{"compound": "Sc4SbN3", "space_group": "P63/mmc", "method": "DFT (r2SCAN)", "shear modulus [GPa]": 96.6, "Young's modulus [GPa]": 239, "Poisson ratio": 0.24, "density [g/cm³]": 5.09, "hydrostatic bulk modulus [GPa]": 153, "universal anisotropy index": 0.01}
{"compound": "orthorhombic CuGeO3", "method": "r2SCAN+rVV10", "shear modulus [GPa]": 33.5, "Young's modulus [GPa]": 85.5, "Poisson ratio": 0.28, "density [g/cm³]": 5.23, "hydrostatic bulk modulus [GPa]": 48.4, "universal anisotropy index": 5.0, "expt.": "density 5.11 g/cm³, bulk modulus 40 GPa"}
{"compound": "Sr2NiBiN", "space_group": "P4/mmm", "method": "DFT (r2SCAN)", "shear modulus [GPa]": 38.0, "Young's modulus [GPa]": 95.0, "Poisson ratio": 0.25, "density [g/cm³]": 6.46, "hydrostatic bulk modulus [GPa]": 59.1, "universal anisotropy index": 0.96}
{"compound": "C8H5F", "space_group": "P21", "method": "r2SCAN+rVV10", "shear modulus [GPa]": 3.7, "Young's modulus [GPa]": 9.9, "Poisson ratio": 0.34, "density [g/cm³]": 1.38, "hydrostatic bulk modulus [GPa]": 10.1, "universal anisotropy index": 2.1}
{"compound": "Ba2Sr2CaTi5O15", "space_group": "Pm", "method": "DFT (r2SCAN)", "shear modulus [GPa]": 65.9, "Young's modulus [GPa]": 169, "Poisson ratio": 0.28, "density [g/cm³]": 5.23, "hydrostatic bulk modulus [GPa]": 122, "universal anisotropy index": 1.3}
{"compound": "Ca2Ge7O16", "space_group": "P-4b2", "method": "DFT (r2SCAN)", "shear modulus [GPa]": 35.4, "Young's modulus [GPa]": 97.0, "Poisson ratio": 0.37, "density [g/cm³]": 4.66, "hydrostatic bulk modulus [GPa]": 124, "universal anisotropy index": 3.7}
{"compound": "Sc4BBi2", "space_group": "I4/mmm", "method": "DFT (r2SCAN)", "shear modulus [GPa]": 40.7, "Young's modulus [GPa]": 102, "Poisson ratio": 0.25, "density [g/cm³]": 6.31, "hydrostatic bulk modulus [GPa]": 69.2, "universal anisotropy index": 1.2}
{"compound": "BaPt4Si4", "space_group": "I4/m", "method": "DFT (r2SCAN)", "shear modulus [GPa]": 49.3, "Young's modulus [GPa]": 132, "Poisson ratio": 0.34, "density [g/cm³]": 10.3, "hydrostatic bulk modulus [GPa]": 131, "universal anisotropy index": 0.76}
{"compound": "BaAg7Al5", "space_group": "Imm2", "method": "DFT (r2SCAN)", "shear modulus [GPa]": 28.7, "Young's modulus [GPa]": 77.0, "Poisson ratio": 0.34, "density [g/cm³]": 7.02, "hydrostatic bulk modulus [GPa]": 80.6, "universal anisotropy index": 0.97}
{"compound": "BaPdWO6", "space_group": "P312", "method": "DFT (r2SCAN)", "shear modulus [GPa]": 36.5, "Young's modulus [GPa]": 97.3, "Poisson ratio": 0.33, "density [g/cm³]": 6.35, "hydrostatic bulk modulus [GPa]": 90.7, "universal anisotropy index": 0.99}
{"compound": "Ca3AlP3", "space_group": "Pnma", "method": "DFT (r2SCAN)", "shear modulus [GPa]": 36.0, "Young's modulus [GPa]": 88.6, "Poisson ratio": 0.23, "density [g/cm³]": 2.50, "hydrostatic bulk modulus [GPa]": 54.0, "universal anisotropy index": 0.17}
{"compound": "Ba2MgIr4Ge4", "space_group": "Cmcm", "method": "DFT (r2SCAN)", "shear modulus [GPa]": 49.6, "Young's modulus [GPa]": 130, "Poisson ratio": 0.31, "density [g/cm³]": 9.80, "hydrostatic bulk modulus [GPa]": 110, "universal anisotropy index": 0.40}
{"compound": "BaSc2S4", "space_group": "Pnma", "method": "DFT (r2SCAN)", "shear modulus [GPa]": 41.2, "Young's modulus [GPa]": 104, "Poisson ratio": 0.26, "density [g/cm³]": 3.69, "hydrostatic bulk modulus [GPa]": 72.2, "universal anisotropy index": 0.07}
{"compound": "MgPt2Ge", "space_group": "Cmcm", "method": "DFT (r2SCAN)", "shear modulus [GPa]": 46.6, "Young's modulus [GPa]": 126, "Poisson ratio": 0.36, "density [g/cm³]": 12.6, "hydrostatic bulk modulus [GPa]": 138, "universal anisotropy index": 0.93}
{"compound": "Ni3Rh4Ir", "space_group": "C2/m", "method": "DFT (r2SCAN)", "shear modulus [GPa]": 126, "Young's modulus [GPa]": 325, "Poisson ratio": 0.29, "density [g/cm³]": 12.6, "hydrostatic bulk modulus [GPa]": 252, "universal anisotropy index": 0.49}
{"compound": "Sr2Mg2As3", "space_group": "C2/m", "method": "r2SCAN+rVV10", "shear modulus [GPa]": 35.8, "Young's modulus [GPa]": 86.9, "Poisson ratio": 0.21, "density [g/cm³]": 4.14, "hydrostatic bulk modulus [GPa]": 50.4, "universal anisotropy index": 0.11}